Simulation summary

When the reaction [C5HF6O2]* + HfCl4 → Cl* + [C5HF6O2]HfCl3* at a full inhibitor layer of hexafluoroacetylacetone (enol) (bound by Hhfac + OH* → C5HO2F6* + H2O; 2.5 per nm²), less one molecule per cell, on amorphous HfO2 surface bearing 6.7 OH groups per nm² (1.19 nm² surface unit cell) is calculated with ωB97M-V//r²SCAN+rVV10 (remark: not checked against measurements; in the adsorbed product the ligand only bridges to the surface; one patch of a glass that a learned potential made; the reference layer relaxed to a lower form), the reaction energy (from the separated reactants to the adsorbed products) is -1.11 eV.
We ran transition-state theory on r²SCAN+rVV10 on bis(ethylcyclopentadienyl)ruthenium adsorbed on a full inhibitor layer of (dimethylamino)trimethylsilane (bound by SiMe3(NMe2) → SiC5H14N* + ½ H2; 2.0 per nm²), less one molecule per cell, on bare Cu(100) (1.01 nm² cell, gas at 10 Pa) (remark: not checked against measurements; crowded by its periodic images; with estimated vibrations) and found that its log10 of the equilibrium fractional coverage by the intact molecule, ignoring reactions (250 °C) is -4.3.
When tetrakis(dimethylamido)hafnium adsorbed on a full inhibitor layer of octylphosphonic acid (bound by OctPO3H2 + NH2* → PC8H18O3* + NH3; 4.3 per nm²) on a-Si3N4 surface bearing 4.3 NH2 groups and 4.3 NH groups per nm² (1.16 nm² surface unit cell) is calculated with r²SCAN+rVV10 (remark: not checked against measurements; one patch of a glass that a learned potential made; the slab has a lower form), the molecular adsorption energy (negative if bound) is -0.62 eV.
We ran transition-state theory on optB88-vdW//r²SCAN+rVV10 on the reaction Ru(PhEt)(Et-chd) → Ru(PhEt)* + Et-chd (Ru(PhEt)(Et-chd) = (1-ethyl-1,4-cyclohexadiene)(ethylbenzene)ruthenium) on amorphous InGaZnO4 surface bearing 6.9 OH groups per nm² (1.16 nm² slab cell, gas phase at 10 Pa) (remark: not checked against measurements; one patch of a glass that a learned potential made; the slab has a lower form; with estimated vibrations) and found that its Arrhenius activation energy of desorption of the gaseous product (250 °C) is 0.94 eV and its log10 of the rate constant of desorption of the gaseous product in s⁻¹ (250 °C) is 5.3.
When Mo(CO)6 adsorbed on a full inhibitor layer of 2,2,6,6-tetramethyl-3,5-heptanedione (enol) (bound by Hthd → C11H19O2* + ½ H2; 1.7 per nm²) on clean TiN(100) (1.78 nm² slab cell, gas phase at 10 Pa) is calculated with transition-state theory on rev-vdW-DF2//r²SCAN+rVV10 (remark: not checked against measurements; its electronic state is in doubt; with estimated vibrations), the log10 of the equilibrium fractional coverage by the intact molecule, ignoring reactions (250 °C) is -9.5.
When the reaction O-[C6H11]* + MoO2Cl2 → O-MoOCl2(O[C6H11])* at a full inhibitor layer of 3-hexyne (bound by hexyne + H* → C6H11*; 2.7 per nm²) on amorphous WO3 with 4.1 OH per nm² (a model of tungsten's native oxide) (1.46 nm² cell) is calculated with HSE06-D3(BJ)//r²SCAN+rVV10 (remark: not checked against measurements; a surface atom is drawn up, over an unknown barrier; one patch of a glass that a learned potential made), the reaction energy (from the separated reactants to the adsorbed products) is 0.38 eV.
We ran transition-state theory on rev-vdW-DF2//r²SCAN+rVV10 on tricarbonyl(trimethylenemethane)ruthenium adsorbed on Si(100)-(2×1), with one OH and one H on each dimer, and every OH on the same side of the row (1.18 nm² cell, gas at 10 Pa) (remark: not checked against measurements) and found that its log10 of the equilibrium fractional coverage by the intact molecule, ignoring reactions (250 °C) is -9.3.
When trichloro(cyclopentadienyl)hafnium adsorbed on a full inhibitor layer of butanethiol (bound by BuSH → C4H9S* + ½ H2; 6.1 per nm²) on W (110), bare (1.48 nm² slab cell, gas phase at 10 Pa) is calculated with transition-state theory on r²SCAN+rVV10 (remark: not checked against measurements; with estimated vibrations), the log10 of the equilibrium fractional coverage by the intact molecule, ignoring reactions (250 °C) is -11.7.
We ran transition-state theory on HSE06-D3(BJ)//r²SCAN+rVV10 on RuO4 adsorbed on Si0.5Ge0.5(100) terminated with OH on the Si atom and H on the Ge atom of every dimer, on alternate sides of the row (1.22 nm² slab cell, gas phase at 10 Pa) (remark: not checked against measurements; a lower, reacted state exists; an electron probably moves on adsorption; one random arrangement of the alloy) and found that its log10 of the equilibrium fractional coverage by the intact molecule, ignoring reactions (250 °C) is -5.7.
We ran transition-state theory on optB88-vdW//r²SCAN+rVV10 on the reaction [C4H7O]* + MoO2Cl2 → Cl* + [C4H7O]MoO2Cl* at a full inhibitor layer of butanal (bound by butanal → C4H7O* + ½ H2; 6.1 per nm²), less one molecule per cell, on Co (0001), bare (1.47 nm² slab cell, gas phase at 10 Pa) (remark: not checked against measurements; from a constrained structure, not a true saddle; the product can fall back, so it assumes a further step that takes 1 s; the reference layer relaxed to a lower form; the top may be a constrained point on the way into the layer; with estimated vibrations) and found that its log10 of the net rate per site in s⁻¹, ignoring competing reactions (250 °C) is -1.9, its log10 of the net rate per site in s⁻¹, ignoring competing reactions (400 °C) is -4.4 and its log10 of the net rate per site in s⁻¹, ignoring competing reactions (550 °C) is -6.0.
When the reaction MoO2Cl2 → MoO2Cl2* (between the inhibitors) at a full inhibitor layer of hexanethiol (bound by HexSH → C6H13S* + ½ H2; 5.9 per nm²) on bare Mo(110) (1.54 nm² cell) is calculated with rev-vdW-DF2//r²SCAN+rVV10 (remark: not checked against measurements; the inhibitors move aside, over an unknown barrier; the top may be a constrained point on the way into the layer), the transition-state energy (relative to the separated reactants) is 1.60 eV and the activation barrier (from the adsorbed state) is 2.17 eV.
When the reaction Mo(PhEt)2 → Mo(PhEt)* + PhEt (Mo(PhEt)2 = bis(ethylbenzene)molybdenum) on α-cristobalite SiO2(101) surface with 4.9 Si-H groups per nm² (1.63 nm² surface unit cell) is calculated with optB88-vdW//r²SCAN+rVV10 (remark: r2SCAN+rVV10 missed its lab check on barriers; a lower path may exist; from a constrained structure, not a true saddle), the activation barrier (from the adsorbed state) is 2.49 eV and the transition-state energy (relative to the separated reactants) is 1.67 eV.